Computed values

Within HSE06 on r2SCAN geometries, an O atom (bonded to 3 In; 3.54 Å from the defect) at an O vacancy holding one H (charge +1; as H on metal; the missing O was bonded to 1 In and 2 Zn; nearest metals Zn at 1.8 Å, In at 2.2 Å, Zn at 2.9 Å, Ga at 3.1 Å and Ga at 3.2 Å) in underdense amorphous InGaZnO4 of density 5.24 g/cm³ (remark: such values missed their lab check; a learned potential made the glass) is found to have a C_Q(¹⁷O) of 5.10 MHz. Within PW6B95-D3(BJ)//ωB97X-D3(BJ), the product complex of the gas-phase ligand exchange GaF3 + Si2H6 → GaHF2 + SiH3SiH2F (singlet) (remark: not checked against measurements) is found to have a H − H(separated reactants) at 298 K of -119.5 kJ/mol. Within ωB97M-V/C-PCM//B3LYP-D4, the aqueous oxidation of the Si-B bond of Si(OH)3-BH3⁻ (a cluster model of boron-doped silicon) by H2O2 (one-step oxidation, [etchant] = 1 M, 3 extra explicit H2O) (remark: this method missed its lab check; B3LYP-D4 and ωB97M-V disagree, so the saddle may be misplaced; probably too high, as this functional overestimates saddles with a long O-O bond) is found to have a Δ‡G at 25 °C (greatest increase from the reactants or any preceding local minimum) of 134.7 kJ/mol and a log10 of the per-bond transition state theory rate in s⁻¹ at 25 °C in 1 M etchant of -10.8. Within RPBE//r2SCAN+rVV10, the etch step *RuO2F + *F → RuO2F2(g) (the Ru is an adatom, and takes F from the terrace) on Ru(0001) with 1.0×10¹⁴ cm⁻² F adsorbed on the terrace (simulation cell with a 1.01 nm² cross-section parallel to the surface) (remark: not checked against measurements) is found to have an E_rxn to the isolated products of 3.24 eV. Within PBE0-D3(BJ)//ωB97X-D3(BJ), the gas-phase dissociative electron attachment e⁻ + SnMe3(CH2SiMe3) → SnMe2(CH2SiMe3)⁻ + CH3 (remark: not checked against measurements) is found to have an Eth (thermochemical, 0 K) of 1.22 eV. PdAsSe (space group #198) (after r2SCAN structural relaxation) was studied in HSE06 + Boltzmann transport with a constant mean free path (remark: not checked against measurements), where its transverse orbital magnetoresistance Δρ/ρ at Bλ = 100 T nm (averaged over three axes) equals 1.8 %, its transverse orbital magnetoresistance Δρ/ρ at Bλ = 1000 T nm (averaged over three axes) equals 53 %, its orbital magnetoresistance with field parallel to current (average of three axes, B times mean free path = 100 T nm) equals 0.62 % and its orbital magnetoresistance with field parallel to current (average of three axes, B times mean free path = 1000 T nm) equals 15 %. the aqueous SiF3-SnH3 + HF2⁻ reaction (Si–Sn cleavage, SiGeSn cluster model) (3 additional explicit water molecules, 1 M etchant, associative mechanism) was studied in ωB97M-V/C-PCM//B3LYP-D4 (remark: this method missed its lab check), where its ΔG of the reactant complex vs. separated reactants (25 °C) equals 17.5 kJ/mol, its Gibbs free energy of the first intermediate (adduct) relative to the separated reactants at 25 °C equals -15.3 kJ/mol, its ΔG(separated reactants → TS2) for Si–F bond formation with transfer of H at 25 °C equals -1.8 kJ/mol, its relative free energy at 25 °C of the adduct formed as the second intermediate, with the sum of the isolated reactants set to zero equals -17.2 kJ/mol, its free energy of the third transition state (Si-Sn bond breaking) with respect to the isolated reactants at 25 °C equals -4.7 kJ/mol and its ΔG(INT3) vs. separated reactants (bond broken, new group on the center, 25 °C) equals -20.7 kJ/mol. an Mg atom occupying an Ta site in amorphous Ta50N32O18 (site-averaged) was studied in RPBE on r2SCAN geometries (remark: not checked against measurements; a learned potential made the glass), where its site-substitution energy against elemental bulk Mg and Ta equals 0.21 eV.